{"compound": "rhombohedral Ni₃Ge₄", "space_group": "R3̄m", "method": "SevenNet-l3i5 (machine-learned potential)", "Hill-averaged shear modulus G_H [GPa]": 26.93, "Hill-averaged Young's modulus [GPa]": 75.55, "C11 [GPa]": 149.5, "C12 [GPa]": 121.4, "C13 [GPa]": 106.1, "C33 [GPa]": 200.2}
{"compound": "CdSb2S4", "space_group": "R-3m", "method": "PET-MAD-S 1.6+D3(BJ) (machine-learned potential)", "Hill-averaged shear modulus G_H [GPa]": 21.53, "Hill-averaged Young's modulus [GPa]": 55.94, "C11 [GPa]": 88.93, "C12 [GPa]": 41.80, "C13 [GPa]": 28.95, "C33 [GPa]": 56.37}
{"compound": "Ga2AlTe4", "space_group": "P1", "method": "PET-OMat-S (machine-learned potential)", "Hill-averaged shear modulus G_H [GPa]": 11.06, "Hill-averaged Young's modulus [GPa]": 28.59, "maximum zone-centre vibrational frequency of the computational cell [1/cm]": 306.6, "energy difference ΔE with respect to the I4̄2m ordered configuration [meV per atom]": 6.791, "Poisson's ratio ν_H in the Hill approximation": 0.292, "polycrystalline longitudinal elastic wave velocity v_l [km/s]": 2.812}
{"compound": "tetragonal ordered NaIn₀.₅Al₀.₅Se₂", "space_group": "I4̄", "method": "DFT (PBEsol)", "Hill-averaged shear modulus G_H [GPa]": 7.76, "Hill-averaged Young's modulus [GPa]": 21.18, "C11 [GPa]": 57.08, "C12 [GPa]": 24.75, "C13 [GPa]": 25.09}
{"compound": "hexagonal magnesium selenide", "space_group": "P6₃/mmc", "method": "rev-vdW-DF2", "Hill-averaged shear modulus G_H [GPa]": 16.31, "Hill-averaged Young's modulus [GPa]": 44.16, "Poisson's ratio ν_H in the Hill approximation": 0.354}
{"compound": "rhombohedral In₃Al₂N₂Sb₃", "space_group": "R3m", "method": "MACE-MPA-0 (machine-learned potential)", "Hill-averaged shear modulus G_H [GPa]": 15.94, "Hill-averaged Young's modulus [GPa]": 43.70, "C11 [GPa]": 72.57, "C12 [GPa]": 42.83, "C13 [GPa]": 45.66, "C33 [GPa]": 100.2}
{"compound": "monoclinic ZrPtSSe₃", "space_group": "Pm", "method": "rVV10", "Hill-averaged shear modulus G_H [GPa]": 21.48, "Hill-averaged Young's modulus [GPa]": 54.83, "Poisson's ratio ν_H in the Hill approximation": 0.276}
{"compound": "rhombohedral HgZn₆Se₇", "space_group": "R3m", "method": "Stillinger-Weber (force field)", "Hill-averaged shear modulus G_H [GPa]": 25.81, "Hill-averaged Young's modulus [GPa]": 67.97, "C11 [GPa]": 102.4, "C12 [GPa]": 45.88, "C13 [GPa]": 40.89, "C33 [GPa]": 96.76}
{"compound": "CO2", "space_group": "P42/mnm", "method": "PET-MAD-S 1.6+D3(BJ) (machine-learned potential)", "Hill-averaged shear modulus G_H [GPa]": 4.73, "Hill-averaged Young's modulus [GPa]": 12.22, "C11 [GPa]": 11.69, "C12 [GPa]": 8.67, "C13 [GPa]": 8.34, "C33 [GPa]": 14.18, "experiment": "CO2 (solid, Pa-3): Young's modulus = 13.12 GPa (80 K)"}
{"compound": "trigonal CaPdPO₆", "space_group": "P312", "method": "DFT (PBEsol)", "Hill-averaged shear modulus G_H [GPa]": 62.21, "Hill-averaged Young's modulus [GPa]": 160.3, "C11 [GPa]": 288.4, "C12 [GPa]": 126.5, "C13 [GPa]": 69.97, "C33 [GPa]": 135.7}
{"compound": "hexagonal Zr₃Ti₃CoSeS", "space_group": "P6̄", "method": "MACE-MPA-0 (machine-learned potential)", "Hill-averaged shear modulus G_H [GPa]": 58.51, "Hill-averaged Young's modulus [GPa]": 154.7, "C11 [GPa]": 194.2, "C12 [GPa]": 98.59, "C13 [GPa]": 123.0, "C33 [GPa]": 244.6}
{"compound": "rhombohedral Mn₂Co₄AlSn", "space_group": "R3̄m", "method": "PET-OMat-S (machine-learned potential)", "Hill-averaged shear modulus G_H [GPa]": 93.47, "Hill-averaged Young's modulus [GPa]": 238.1, "C11 [GPa]": 320.4, "C12 [GPa]": 110.2, "C13 [GPa]": 95.53, "C33 [GPa]": 333.1}
{"compound": "monoclinic AuSb₃O₆", "space_group": "P2/m", "method": "WC", "Hill-averaged shear modulus G_H [GPa]": 26.91, "Hill-averaged Young's modulus [GPa]": 73.36, "Poisson's ratio ν_H in the Hill approximation": 0.363, "polycrystalline longitudinal elastic wave velocity v_l [km/s]": 4.119, "transverse acoustic velocity v_T in polycrystalline form [km/s]": 1.911}
{"compound": "hexagonal BaPt₃Cu₂", "space_group": "P6/mmm", "method": "MACE-MPA-0 (machine-learned potential)", "Hill-averaged shear modulus G_H [GPa]": 50.24, "Hill-averaged Young's modulus [GPa]": 131.6, "C11 [GPa]": 179.6, "C12 [GPa]": 80.00, "C13 [GPa]": 80.46, "C33 [GPa]": 199.7}
{"compound": "tetragonal Pd₄Cu₅", "space_group": "I4/mmm", "method": "MACE-MPA-0 (machine-learned potential)", "Hill-averaged shear modulus G_H [GPa]": 48.25, "Hill-averaged Young's modulus [GPa]": 130.3, "C11 [GPa]": 216.7, "C12 [GPa]": 86.15, "C13 [GPa]": 132.3, "C33 [GPa]": 167.5}
{"compound": "trigonal Ti₅Co₇", "space_group": "P3̄m1", "method": "EAM (force field)", "Hill-averaged shear modulus G_H [GPa]": 48.37, "Hill-averaged Young's modulus [GPa]": 130.8, "C11 [GPa]": 234.5, "C12 [GPa]": 109.5, "C13 [GPa]": 103.7, "C33 [GPa]": 223.1}
{"compound": "trigonal PbCdSnS₃", "space_group": "P3m1", "method": "PET-OMAD-S (machine-learned potential)", "Hill-averaged shear modulus G_H [GPa]": 25.93, "Hill-averaged Young's modulus [GPa]": 68.37, "C11 [GPa]": 92.52, "C12 [GPa]": 47.28, "C13 [GPa]": 48.01, "C33 [GPa]": 92.61}
{"compound": "rhombohedral CaYPTe", "space_group": "R3m", "system": "at the lattice parameters of CaLaPTe", "method": "r2SCAN meta-GGA", "Hill-averaged shear modulus G_H [GPa]": 31.82, "Hill-averaged Young's modulus [GPa]": 75.12, "C11 [GPa]": 84.46, "C12 [GPa]": 17.40, "C13 [GPa]": 17.90}
{"compound": "rhombohedral In₂Al₅P₃As₄", "space_group": "R3m", "method": "PET-OMat-S (machine-learned potential)", "Hill-averaged shear modulus G_H [GPa]": 36.69, "Hill-averaged Young's modulus [GPa]": 92.81, "C11 [GPa]": 120.4, "C12 [GPa]": 41.25, "C13 [GPa]": 33.88, "C33 [GPa]": 132.8}
{"compound": "brucite-type H₂FeO₂", "method": "rev-vdW-DF2", "Hill-averaged shear modulus G_H [GPa]": 31.09, "Hill-averaged Young's modulus [GPa]": 79.07, "C11 [GPa]": 117.4, "C12 [GPa]": 44.24, "C13 [GPa]": 34.11, "C33 [GPa]": 75.13}
{"compound": "rhombohedral NiHgF₆", "space_group": "R3̄", "method": "SevenNet-l3i5+D3(BJ) (machine-learned potential)", "Hill-averaged shear modulus G_H [GPa]": 14.72, "Hill-averaged Young's modulus [GPa]": 38.51, "C11 [GPa]": 50.46, "C12 [GPa]": 16.75, "C13 [GPa]": 27.14, "C33 [GPa]": 64.15}
{"compound": "cubic ordered Ta₀.₅Nb₀.₅W", "space_group": "Fm3̄m", "method": "PET-MAD-S 1.6 (machine-learned potential)", "Hill-averaged shear modulus G_H [GPa]": 58.48, "Hill-averaged Young's modulus [GPa]": 157.4, "C11 [GPa]": 237.8, "C12 [GPa]": 137.0, "C44 [GPa]": 64.59, "Poisson's ratio ν_H in the Hill approximation": 0.346}
{"compound": "monoclinic PbSnCuSe₃", "space_group": "P2₁/m", "method": "PET-OMat-S (machine-learned potential)", "Hill-averaged shear modulus G_H [GPa]": 16.48, "Hill-averaged Young's modulus [GPa]": 41.57, "Poisson's ratio ν_H in the Hill approximation": 0.261, "polycrystalline longitudinal elastic wave velocity v_l [km/s]": 2.756, "transverse acoustic velocity v_T in polycrystalline form [km/s]": 1.567, "Debye temperature from elastic wave velocities [K]": 175.4}
{"compound": "tetragonal Ag₈Ga", "space_group": "I4/mmm", "method": "GFN1-xTB (tight binding)", "Hill-averaged shear modulus G_H [GPa]": 16.85, "Hill-averaged Young's modulus [GPa]": 47.81, "C11 [GPa]": 118.0, "C12 [GPa]": 80.48, "C13 [GPa]": 92.84, "C33 [GPa]": 112.9}
{"compound": "YSc7N8", "space_group": "R-3m", "method": "SevenNet-0 (machine-learned potential)", "Hill-averaged shear modulus G_H [GPa]": 98.82, "Hill-averaged Young's modulus [GPa]": 251.5, "C11 [GPa]": 318.4, "C12 [GPa]": 120.4, "C13 [GPa]": 113.2, "C33 [GPa]": 328.7}
{"compound": "tetragonal molybdenum monoboride", "method": "PET-OMat-S (machine-learned potential)", "Hill-averaged shear modulus G_H [GPa]": 166.1, "Hill-averaged Young's modulus [GPa]": 419.5, "C11 [GPa]": 494.8, "C12 [GPa]": 189.9, "C13 [GPa]": 199.9, "C33 [GPa]": 481.8, "experiment": "Young's modulus = 345 GPa (α, 298 K)"}
{"compound": "tetragonal ordered BaZr₀.₅Ti₀.₅N₂", "space_group": "P4mm", "method": "DFT (PBEsol)", "Hill-averaged shear modulus G_H [GPa]": 45.48, "Hill-averaged Young's modulus [GPa]": 119.9, "C11 [GPa]": 179.0, "C12 [GPa]": 123.2, "C13 [GPa]": 73.98}
{"compound": "cubic Mg₂GeS₄", "space_group": "Fd3̄m", "method": "r2SCAN meta-GGA", "Hill-averaged shear modulus G_H [GPa]": 41.81, "Hill-averaged Young's modulus [GPa]": 106.5, "C11 [GPa]": 119.7, "C12 [GPa]": 57.56, "C44 [GPa]": 51.01}
{"compound": "Cs3RbSe2", "space_group": "P-4m2", "method": "DFT-LDA", "Hill-averaged shear modulus G_H [GPa]": 3.96, "Hill-averaged Young's modulus [GPa]": 11.06, "C11 [GPa]": 23.69, "C12 [GPa]": 16.79, "C13 [GPa]": 12.60}
{"compound": "orthorhombic Co₂Pd₂Ni₃", "space_group": "Imm2", "method": "PET-OMat-S (machine-learned potential)", "Hill-averaged shear modulus G_H [GPa]": 79.15, "Hill-averaged Young's modulus [GPa]": 205.9, "Poisson's ratio ν_H in the Hill approximation": 0.301, "polycrystalline longitudinal elastic wave velocity v_l [km/s]": 5.312, "transverse acoustic velocity v_T in polycrystalline form [km/s]": 2.834, "Debye temperature from elastic wave velocities [K]": 409.5}
{"compound": "tetragonal SrCu₂GeSe₄", "space_group": "I4̄2m", "method": "DFT (PBEsol)", "Hill-averaged shear modulus G_H [GPa]": 13.43, "Hill-averaged Young's modulus [GPa]": 36.90, "C11 [GPa]": 94.66, "C12 [GPa]": 66.99, "C13 [GPa]": 45.34, "C33 [GPa]": 38.73}
{"compound": "orthorhombic ordered NbPdGe₀.₅Si₀.₅", "space_group": "Pmc2₁", "method": "PET-OMat-S (machine-learned potential)", "Hill-averaged shear modulus G_H [GPa]": 75.44, "Hill-averaged Young's modulus [GPa]": 198.8, "Poisson's ratio ν_H in the Hill approximation": 0.318, "polycrystalline longitudinal elastic wave velocity v_l [km/s]": 5.669, "transverse acoustic velocity v_T in polycrystalline form [km/s]": 2.931, "Debye temperature from elastic wave velocities [K]": 389.8}